Formula, Symmetry, System, Method, Remark, Result
TiMoGe2Si2, "Amm2, #38", under uniaxial strain of -2% in the [001] direction, SOGGA, -, density of states N(E) averaged over approximately E_F ± 0.2 eV 0.409 states/eV per atom; ΔE vs. the undeformed cell 6.357 meV/atom; tension-positive uniaxial stress -7.120 GPa
Pd2AuSn, "Fm-3m, #225", -, r2SCAN+rVV10, -, density of states N(E) averaged over approximately E_F ± 0.2 eV 0.357 states/eV per atom; average band velocity magnitude at E_F 10.20 10⁵ m/s
Al, "P6/mmm, #191", -, r²SCAN, -, density of states N(E) averaged over approximately E_F ± 0.2 eV 0.396 states/eV per atom; average band velocity magnitude at E_F 14.45 10⁵ m/s
SrLaCo2N2, "P-4m2, #115", -, r²SCAN, "doubtful: a missing or small moment may come from starting with too little spin, or none", density of states N(E) averaged over approximately E_F ± 0.2 eV 0.471 states/eV per atom